[HSE06 on r2SCAN geometries] a-InGaZnO₄ model prepared by cooling at 270 K/ps, O atom (bonded to 2 In and 1 Ga; 2.86 Å from the defect) at interstitial H (charge -1; as H on metal; nearest metals Ga at 1.7 Å, In at 2.0 Å, In at 2.7 Å, Ga at 3.1 Å and Ga at 3.1 Å) (remark: such values missed their lab check; a learned potential made the glass; usually not the lowest form at this charge): oxygen-17 quadrupolar coupling C_Q = 5.38 MHz